When interstitial C near the interface of SiO2 on the polar faces of 4H-SiC (0.9 Å into the amorphous SiO2 from interface 2, the C face, (000-1), of 4H-SiC against SiO2, bonded to 2 O + 1 Si at charge +1, bonded to 2 O + 2 Si at charge -2) is calculated with HSE06 hybrid DFT (remark: one site in one model; one charge is only metastable; includes a wider rearrangement of the stack; the defect moves or rebonds away from this site; not converged with the cell's size; its depth differs with its charge; this method missed its lab check), the transition level above valence band of 4H-SiC (-1/-2) is 3.92 eV, the transition level below conduction band of 4H-SiC (-1/-2) is -0.79 eV, the transition level above valence band of amorphous SiO2 (-1/-2) is 6.23 eV and the transition level below conduction band of amorphous SiO2 (-1/-2) is 1.24 eV.